{"compound": "clean TiN(100)", "system": "reaction SiMe3Cl → C3H8ClSi* + H* (by C-H scission, with the H going to the surface's N; SiMe3Cl = chlorotrimethylsilane), 1.16 nm² cell", "method": "r2SCAN+rVV10", "remark": "its electronic state is in doubt", "interatomic distance across the newly formed H–N bond in the relaxed product [Å]": 1.03}
{"compound": "amorphous Si3N4 with 4.3 NH2 and 4.3 NH per nm²", "system": "reaction CF3COOH → O2CCF3* + H* (opening one of the surface's Si-N bonds), 1.16 nm² cell", "method": "r2SCAN+rVV10", "remark": "its edge-sharing tetrahedra may be unusually reactive; one patch of a glass that a learned potential made; the slab has a lower form", "interatomic distance across the newly formed H–N bond in the relaxed product [Å]": 1.01, "interatomic distance across the newly formed O–Si bond in the relaxed product [Å]": 1.75}